formula  symmetry  case  functional  remark  result
W4SSe7  Pm  Bi at the Se position (BiSe) (site 6 of 7), 7.14% Bi doping  PBE+D3(BJ)  doubtful: the moment doesn't fit the electron count, so bands are partly filled on this k-mesh  total spin moment per cell 0.757 μ_B; maximum local spin moment 0.104 μ_B
ScIn2GaO6  R3  neutral In vacancy (site 2 of 2), 40-atom cell  PBEsol  -  total spin moment per cell 3 μ_B; maximum local spin moment 0.384 μ_B
Al2NP  P3m1  (11-20) slab, 5.2 Å thin film  r²SCAN  -  average nearest-neighbour interatomic distance 1.958 Å; vertical distance between the film's topmost and bottommost nuclei 4.306 Å; closest atom–atom distance 1.798 Å
chalcopyrite ZnSnAs2  -  S at the As position (SAs), 12.5% S doping  r²SCAN  -  unit cell dimension a 5.870 Å; unit-cell edge length c 11.79 Å; doped-site bond distance d_avg, averaged over the 4 nearest neighbours 2.549 Å; relative variation of the volume per atom 0.404 %